Simulation summary

- FeTi<sub>2</sub>S<sub>2</sub>Se<sub>2</sub> (space group C2/m, monoclinic): MACE-MPA-0 (machine-learned potential) shear modulus (Hill average) 50.97 GPa, Young's modulus (Hill average) 116.1 GPa, Poisson's ratio (Hill average) 0.139, longitudinal speed of sound in a polycrystal 4.881 km/s, transverse speed of sound in a polycrystal 3.160 km/s, elastic Debye temperature 398.6 K
- InGaAlAs3 (space group Imm2), (010) surface, 8.2 Å film: HSE06@PBE electron affinity 3.75 eV
- Si<sub>2</sub>CGe (100) (space group P-4m2, tetragonal), film 8.7 angstroms in thickness: PBE+D3(BJ) work function 4.38 eV
- K2CaC2O6 (space group R-3m), Al substituting for C, 25% Al: AM05 (remark: doubtful: the moment doesn't fit the electron count, so bands are partly filled on this k-mesh) net spin moment of the cell 0.837 μB, largest spin moment on one atom 0.220 μB
- Ga<sub>2</sub>AlNP<sub>2</sub> (100) (space group Imm2, orthorhombic), film 3.6 angstroms in thickness: PBE calculated smallest direct gap 1.125 eV
- Sn<sub>2</sub>Si<sub>3</sub>CGe<sub>4</sub> (space group Imm2, orthorhombic), Bi<sub>Ge</sub> defect (site 1 of 4), 12.5% Bi doping: r²SCAN density of states within about 0.4 eV of the Fermi level 0.113 states/eV per atom
- ordered LiFeP<sub>0.5</sub>As<sub>0.5</sub> (space group P4mm, tetragonal), Co<sub>Fe</sub> defect, 1-in-8 replacement: PBE density of states within about 0.4 eV of the Fermi level 0.447 states/eV per atom, spin polarisation near the Fermi level -12.14 %, net spin moment of the cell 1.034 μB, largest spin moment on one atom 0.560 μB
- Hf<sub>3</sub>S<sub>5</sub>Se (space group R3, rhombohedral), nanosheet, 3L: LDA hole mass (harmonic mean over directions) 0.224 m_e
- ordered ZnS<sub>0.5</sub>Se<sub>0.5</sub> (11-20) (space group P3m1, trigonal), film 9.9 angstroms in thickness: r²SCAN ionization potential 6.16 eV
- SrPd3O4 (space group Pm-3n), F substituting for O, 1 in 16: r²SCAN substitution energy -0.43 eV
- rock-salt ScN (space group Fm-3m), (110) surface, 7.9 Å film: LDA (remark: doubtful: it includes the strain energy of another functional's geometry) surface energy 3.23 J/m²
- Sn2SeTe (space group P4/mmm): HSE03 calculated band gap 0.00 eV
- BaSr2Hf3O9 (space group P4/mmm), P substituting for O (site 2 of 4), 1 in 18: PBEsol lattice constant a 4.114 Å, lattice constant c 12.89 Å, mean distance from the doped site to its 2 nearest neighbours 2.508 Å, change in volume per atom 4.324 %
- Sn3SSe2 (space group P-3m1), (10-10) surface, 10.8 Å film: HSE06 calculated band gap 0.53 eV
- ordered Sn<sub>0.5</sub>Si<sub>0.5</sub>O<sub>2</sub> (space group P-42<sub>1</sub>m, tetragonal), Sn<sub>Si</sub>[0] defect, 24-atom supercell: r²SCAN mean outward shift of the defect site's first shell of neighbours 0.173 Å, largest shift of a host atom 0.220 Å
- WP<sub>2</sub> (010) (space group Cmc2<sub>1</sub>, orthorhombic), film 22.4 angstroms in thickness: PBE density of states within about 0.2 eV of the Fermi level 0.294 states/eV per atom